Computed values

crystal & space group & system & functional & remark & result \\
\hline
near-interface Si dangling bond with one O and two Si back-bonds at SiO2-covered Si0.75Ge0.25(001) strained to Si & - & 0.7 Å into the Si0.75Ge0.25 from interface 2, total charge +1, reaction: among the atoms of Si-H + H on an anion, a step that breaks O-H and forms H-H & HISS & one path at one site in one model; a more direct path may be much lower; the H2 is bound to the site; the same calculation in HSE06 missed its lab check & transition-state energy relative to an isolated neutral dangling bond, gas-phase H2 and a hole at the valence-band maximum of Si0.75Ge0.25 0.06 eV \\
1,3-dimethylimidazol-2-ylidene adsorbed on amorphous SiO2 with 4.1 OH per nm² & - & coverage 0.69 per nm², intact & r2SCAN+rVV10 & one small patch, and a learned potential made the glass; the surface is metastable, as it has a lower form; at best metastable, as a reacted form is lower in r2SCAN+rVV10 & slab deformation energy 2.34 eV; molecular deformation energy on adsorption 0.12 eV; adsorbate-slab interaction energy, excluding deformation energies -3.71 eV; non-local van der Waals contribution to the adsorption energy -0.35 eV \\
beta-gallia & #12 & Sn atom occupying a Ga lattice site adjacent to a vacant Ga site (SnGa–VGa), in its lowest form at each charge & r²SCAN & not checked against measurements & lowest diagonal component of the elastic dipole tensor in its principal axes, for charge state -2 and a Fermi level at the valence band edge (positive if it swells the crystal) -1.0 eV; elastic dipole tensor, middle principal component, q = -2, EF at VBM, positive if the defect expands the lattice 8.0 eV; largest principal value of the elastic dipole tensor in charge state -2 with the Fermi level at the VBM (positive for lattice expansion) 17.5 eV \\
the gas-phase dissociative electron attachment e⁻ + MgCl(NMe2) → MgCl + NMe2⁻ & - & - & B2GP-PLYP-D3(BJ)//ωB97X-D3(BJ) & not checked against measurements & thermochemical reaction threshold ΔE(0 K) 2.36 eV \\
a-C:H (36 at.% H, C96H54) & - & one triplet O2 molecule, at one cell's lowest site, centred 2.17 Å from the nearest atom of the undisturbed glass, closest contact O to H 2.18 Å, at rest & r2SCAN+rVV10 & the glass is a bond-switching model; the search can miss sites where the gas takes an electron or reacts & maximum guest harmonic frequency in the frozen-host approximation 1440 cm⁻¹; 2nd largest harmonic wavenumber of the guest species with the host immobilized 220 cm⁻¹; 3rd highest harmonic normal-mode frequency of the gas species with the glass network fixed 180 cm⁻¹; 4th highest harmonic eigenfrequency of the guest with the glass immobilised 160 cm⁻¹; 5th highest harmonic eigenfrequency of the guest with the glass immobilised 140 cm⁻¹; 6th highest harmonic eigenfrequency of the guest with the glass immobilised 50 cm⁻¹ \\
OH-terminated amorphous Al2O3 (7.2 OH nm⁻²) & - & MoCl5 adsorbed on a full inhibitor layer of 1,2,4-triazole (bound by triazole + OH* → C2H2N3* + H2O; 2.7 per nm²), less one molecule per cell,, 1.11 nm² cell, gas at 10 Pa & transition-state theory on HSE06-D3(BJ)//r2SCAN+rVV10 & not checked against measurements; one patch of a glass that a learned potential made; the slab has a lower form; with estimated vibrations & log10 of the equilibrium site occupancy (fraction of sites) by the intact molecule at 400 °C, neglecting reactions -0.3 \\
F-terminated m-HfO2(-111) (18.3 F nm⁻²) & - & O atom (bonded to C; one of 5 alike) of intact adsorbed Mo(CO)6, coverage 0.76 per nm² & r2SCAN+rVV10 & the surface is metastable, as it has a lower form; a bond of the surface opens & O–C bond length 1.14 Å; Δz above the uppermost heavy atom of the adsorbate-free surface 4.4 Å \\
bare ruthenium(0001) & - & reaction RuO4 → RuO3* + O* at a full inhibitor layer of pivalic acid (bound by tBuCOOH → C5H9O2* + ½ H2; 3.8 per nm²), less one molecule per cell,, 1.57 nm² cell & r2SCAN+rVV10 & not checked against measurements; other bonds change too & energy change of reaction from isolated reactants to adsorbed products -5.71 eV \\